| formula | symmetry | case | functional | remark | (2+/3+) triple donor level above the valence band [eV] | (2+/3+) triple donor level below the conduction band [eV] |
|---|---|---|---|---|---|---|
| hafnium zirconate | P21, monoclinic | Hf-site B, ordered phase of the alloy | DD-RSH-CAM | a charge may not be stable; the carriers may be the host's own; this method missed its lab check | 1.54 | 5.20 |
| monoclinic ZrO2 | P21/c | Te on O's site, on the O site with 3 Zr neighbours at a mean 2.09 Å, net spin 1 μB at charge +3 and 0 μB at charge +2, in a metastable form at charge +3 | DD-r2SCAN | it has rearranged away from the named sites; one charge is never the lowest (negative U) | 2.33 | 3.68 |